Task: estimate the DFT-HSE06 result for a neutral O interstitial defect in TiAgF$_6$ in #2 (32-atom simulation cell) (remark: doubtful).
Answer: calculated widest band gap in the vicinity of the Fermi level 2.286 eV

Q: What does DFT-HSE06 give for a neutral H vacancy defect in K$_2$LiAlH$_6$ in #225 (40-atom simulation cell)?
A: The calculated widest band gap in the vicinity of the Fermi level is 1.858 eV, the calculated energy gap between occupied and unoccupied states is 1.063 eV, the M$_{tot}$ per cell is 1 μB and the max. atomic spin moment m$_s$ is 0.072 μB.

Task: estimate the DFT-HSE06 result for Cs3Ag3P2 in R-3m.
Answer: calculated widest band gap in the vicinity of the Fermi level 2.110 eV and calculated energy gap between occupied and unoccupied states 2.110 eV

Measurements on AgCl (rock-salt, Fm-3m) find a band gap of 3.2 eV (300 K, indirect).
Task: estimate the revPBE0 result for AgCl in R3m.
Answer: calculated widest band gap in the vicinity of the Fermi level 3.727 eV and calculated energy gap between occupied and unoccupied states 3.727 eV

Task: estimate the r²SCAN+rVV10 result for a neutral Se antisite on the S site (site 2 of 2) in Mo$_2$S$_2$SeTe in #187 (36-atom simulation cell).
Answer: calculated widest band gap in the vicinity of the Fermi level 0.447 eV and calculated energy gap between occupied and unoccupied states 0.447 eV

Q: What does HISS give for Ba2LaNbO6 in P21/c?
A: The calculated widest band gap in the vicinity of the Fermi level is 5.333 eV and the calculated energy gap between occupied and unoccupied states is 5.333 eV.

Task: estimate the DFT-HSE06 result for substitutional Al on the Pb site in CsPbInCl$_6$ in #149 (substituted fraction x = 1/6).
Answer: calculated widest band gap in the vicinity of the Fermi level 3.474 eV, M$_{tot}$ per cell 1 μB and max. atomic spin moment m$_s$ 0.115 μB

Q: What does DFT-HSE06 give for RbGaCr$_2$O$_8$ in #12?
A: The calculated widest band gap in the vicinity of the Fermi level is 3.902 eV and the calculated energy gap between occupied and unoccupied states is 3.902 eV.